Within r²SCAN, CoTiO3 (cobalt titanium oxide) (Pnma) (on the lattice of MnTiO3) is found to have a net magnetic moment μ of 0.60 Bohr magnetons per atom. SrEuPd2As2 (Imm2) was studied in r²SCAN, where its net magnetic moment μ equals 1.11 Bohr magnetons per atom. NpIr2Si2 (neptunium iridium silicide) (P4/nmm) (+1.5% uniaxial strain along [001]) was studied in MS-PBEl (remark: not the ground state), where its net magnetic moment μ equals 0.72 Bohr magnetons per atom. Cr2NiAg (P4/mmm) was studied in HSE, where its net magnetic moment μ equals 0.00 Bohr magnetons per atom. O (P42/mnm) (at 1.5 GPa) was studied in TASK, where its net magnetic moment μ equals 1.00 Bohr magnetons per atom. Within rVV10, Ni7Ge (nickel germanide) (P-6m2) (+3.6% biaxial strain in the (0001) plane, other dimensions held) is found to have a net magnetic moment μ of 0.37 Bohr magnetons per atom. Rh3Co4Ni (Pm) was studied in GGA-PBEsol, where its net magnetic moment μ equals 1.06 Bohr magnetons per atom. Cs2CuNiCl6 (cesium copper nickel chloride) (P-3m1) (on the lattice of Rb2CuNiCl6) was studied in GGA-PBEsol, where its net magnetic moment μ equals 0.20 Bohr magnetons per atom. the Cr-Co-Cu compound Cr2Co3Cu (P4/mmm) was studied in OFR2, where its net magnetic moment μ equals 0.16 Bohr magnetons per atom. Within optB88-vdW, BiMn2F9 (P-3m1) is found to have a net magnetic moment μ of 0.67 Bohr magnetons per atom. Zr2FePd (P4/mmm) (spins 120° spiral) was studied in LDA, where its net magnetic moment μ equals 0.00 Bohr magnetons per atom. the Fe-Co compound FeCo8 (I4/mmm) (-2% uniaxial strain along [110]) was studied in HSE, where its net magnetic moment μ equals 1.98 Bohr magnetons per atom.